Calculated properties

compound, space group, case, measured, method, remark, result
Mn2NiGaN, P4/mmm, -, -, PBEsol, -, lattice constant a 3.713 Å; lattice constant c 3.821 Å; density 7.951 g/cm³; mean distance to the nearest neighbour 2.021 Å
CoZn2Al4, #63, -, -, PBE, -, lattice constant a 7.534 Å; lattice constant b 6.465 Å; lattice constant c 8.650 Å
KLaZr2O6, I-42m, -1.2% biaxial strain in the (001) plane, -, r²SCAN, -, lattice constant a 5.677 Å; lattice constant c 8.486 Å; density 5.542 g/cm³; mean distance to the nearest neighbour 2.193 Å; shortest distance from Zr to its first shell of neighbours 2.080 Å; longest distance from Zr to its first shell of neighbours 2.121 Å
WMoS3Se, P3m1, +0.5% biaxial strain in the (0001) plane, -, PBE+D3(BJ), -, lattice constant a 3.197 Å; lattice constant c 12.25 Å; density 6.967 g/cm³; mean distance to the nearest neighbour 2.429 Å; shortest distance from S to its first shell of neighbours 2.400 Å; longest distance from S to its first shell of neighbours 2.417 Å
Ti3MoCN, Imm2, -1.5% uniaxial strain along [010], -, r²SCAN, -, lattice constant a 4.174 Å; lattice constant b 4.190 Å; lattice constant c 8.746 Å; density 5.766 g/cm³; mean distance to the nearest neighbour 2.045 Å; shortest distance from N to its first shell of neighbours 2.053 Å
ordered Ge0.75Si0.25O2, #148, uniaxially strained by -0.8% along [1-100], -, PBEsol, -, lattice constant a 6.502 Å; lattice constant c 8.186 Å; density 6.184 g/cm³; mean distance to the nearest neighbour 1.847 Å; shortest distance from Ge to its first shell of neighbours 1.880 Å; longest distance from Ge to its first shell of neighbours 1.958 Å
WMo2, P-3m1, +1.2% biaxial strain in the (0001) plane, -, r²SCAN, -, lattice constant a 4.525 Å; lattice constant c 2.710 Å; density 12.98 g/cm³; mean distance to the nearest neighbour 2.710 Å; shortest distance from Mo to its first shell of neighbours 2.710 Å; longest distance from Mo to its first shell of neighbours 2.766 Å
VRuNb2O8, #71, (001) plane strained biaxially by -1%, -, PBEsol, doubtful, lattice constant a 5.844 Å; lattice constant b 6.570 Å; lattice constant c 6.712 Å; density 6.002 g/cm³; mean distance to the nearest neighbour 1.955 Å; shortest distance from Ru to its first shell of neighbours 1.996 Å
scandium niobate (ScNbO4), #115, at 16 GPa, -, PBE, -, lattice constant a 3.449 Å; lattice constant c 5.048 Å; density 5.583 g/cm³; mean distance to the nearest neighbour 2.000 Å; shortest distance from O to its first shell of neighbours 1.968 Å; longest distance from O to its first shell of neighbours 2.032 Å
Ag5As, #155, (0001) plane strained biaxially by -1.6%, -, PBEsol, -, lattice constant a 4.952 Å; lattice constant c 14.16 Å; density 10.18 g/cm³; mean distance to the nearest neighbour 2.858 Å; shortest distance from As to its first shell of neighbours 2.859 Å; longest distance from As to its first shell of neighbours 2.880 Å
Na3In, #139, at 6 GPa, -, PBEsol, -, lattice constant a 4.476 Å; lattice constant c 9.019 Å; density 3.378 g/cm³; mean distance to the nearest neighbour 3.165 Å
Pt5InP, #123, (001) plane strained biaxially by -1.5%, "unstrained Pt5InP (tetragonal, P4/mmm): a = 3.93, c = 6.95 Å", PBEsol, -, lattice constant a 3.891 Å; lattice constant c 7.078 Å; density 17.37 g/cm³; mean distance to the nearest neighbour 2.511 Å; shortest distance from In to its first shell of neighbours 2.751 Å; longest distance from In to its first shell of neighbours 2.869 Å
Ba3V2P4O18, #2, -, -, PBE+U, -, lattice constant a 4.833 Å; lattice constant b 8.984 Å; lattice constant c 9.553 Å
Co5AgCu2, #6, (100) plane strained biaxially by +1.6%, -, PBE, -, lattice constant a 5.100 Å; lattice constant b 4.217 Å; lattice constant c 5.284 Å; density 8.955 g/cm³; mean distance to the nearest neighbour 2.490 Å; shortest distance from Ag to its first shell of neighbours 2.547 Å
Na2Zn2CSe, #99, uniaxially strained by +2.4% along [001], -, PBEsol, -, lattice constant a 3.831 Å; density 4.196 g/cm³; mean distance to the nearest neighbour 2.449 Å; shortest distance from Na to its first shell of neighbours 2.794 Å; mean transverse strain 0.017 %
perovskite lutetium nickelate, #62, -, -, PBE+U, -, lattice constant a 5.617 Å; lattice constant b 7.311 Å; lattice constant c 5.118 Å
ordered Sn0.25Ge0.75S0.25Se0.75, #25, uniaxially strained by +0.75% along [001], -, PBEsol, -, lattice constant a 3.917 Å; lattice constant b 5.636 Å; lattice constant c 8.125 Å; density 5.606 g/cm³; mean distance to the nearest neighbour 2.666 Å; shortest distance from Se to its first shell of neighbours 2.630 Å
LiVF4, #88, NM calculation, -, PBEsol, -, lattice constant a 4.824 Å; lattice constant c 9.813 Å; density 3.893 g/cm³; mean distance to the nearest neighbour 1.904 Å
HfNbTi2O8, #47, (001) plane strained biaxially by -1.2%, -, r²SCAN, -, lattice constant a 3.026 Å; lattice constant b 6.540 Å; lattice constant c 6.749 Å; density 6.155 g/cm³; mean distance to the nearest neighbour 1.983 Å; shortest distance from O to its first shell of neighbours 1.934 Å
Na3AgH4O4, #8, uniaxially strained by -1.5% along [010], -, PBEsol, -, lattice constant a 10.93 Å; lattice constant b 6.839 Å; lattice constant c 3.397 Å; density 3.300 g/cm³; mean distance to the nearest neighbour 1.427 Å; shortest distance from Ag to its first shell of neighbours 2.395 Å
hafnium nitride (HfN), #194, uniaxially strained by +2.4% along [0001], "unstrained HfN (NaCl type, Fm-3m): density 13.8 g/cm³ (X-ray density)", PBEsol, -, lattice constant a 3.116 Å; lattice constant c 5.530 Å; density 13.75 g/cm³; mean distance to the nearest neighbour 2.269 Å; shortest distance from N to its first shell of neighbours 2.269 Å; longest distance from N to its first shell of neighbours 2.269 Å
Ga2AlP3, #119, (001) plane strained biaxially by -0.8%, -, PBE, -, lattice constant a 3.864 Å; lattice constant c 16.61 Å; density 3.473 g/cm³; mean distance to the nearest neighbour 2.375 Å; shortest distance from P to its first shell of neighbours 2.374 Å; longest distance from P to its first shell of neighbours 2.380 Å
KLaPdO3, #12, -, -, PBE, -, lattice constant a 13.50 Å; lattice constant b 4.002 Å; lattice constant c 7.626 Å; density 5.557 g/cm³; mean distance to the nearest neighbour 2.216 Å; β of the conventional cell 105.4 °
high quartz (silica), -, (0001) plane strained biaxially by +0.5%, "unstrained SiO2 (high quartz (hexagonal, called α in source), P6222): density 2.533 g/cm³ (high-temperature form); unstrained SiO2 (β-quartz (high temperature), P6222): a = 4.999, c = 5.457 Å (high-temperature phase)", PBEsol, -, lattice constant a 5.112 Å; lattice constant c 5.533 Å; density 2.391 g/cm³; mean distance to the nearest neighbour 1.618 Å; shortest distance from O to its first shell of neighbours 1.618 Å; longest distance from O to its first shell of neighbours 1.618 Å